Computed values

MgCd2S2Se (#8) was studied in hybrid DFT (HSE06), where its cell volume per atom equals 25.7 Å3/atom.
Within HSE03, the O_{i}⁰ defect in TiMo3S8 (#25) (24-site supercell) is found to have a density of states within about 0.4 eV of the Fermi energy of 0.172 states/eV per atom.
The Na_{Ba} defect (site 1 of 2) in 6H-BaTiO3 (1/6 substitution) was studied in hybrid DFT (HSE06), where its calculated energy gap between occupied and unoccupied states equals 1.594 eV, its total spin magnetic moment of the cell equals 1 Bohr magnetons and its maximum local spin moment equals 0.796 Bohr magnetons.
Hf2NbAl (#123) was studied in optPBE-vdW, where its density of states within about 0.4 eV of the Fermi energy equals 1.021 states/eV per atom.
Within HISS, the In_{Al} defect in a sheet of MgAl2Se4 (1/8 substitution) is found to have an electron affinity χ of 3.43 eV.
An ultrathin sheet of GeBiTe3 (#162) (N = 2 layers) was studied in DFT (LDA), where its electron affinity χ equals 4.65 eV.
Within DFT (PBEsol), HfZrIr4 (#216) is found to have a formation energy per atom of -0.66 eV per atom.
a (11-20)-oriented NiCuAl2 surface (#160) (4.1 Å thick) was studied in hybrid DFT (HSE06), where its work function Φ equals 4.32 eV.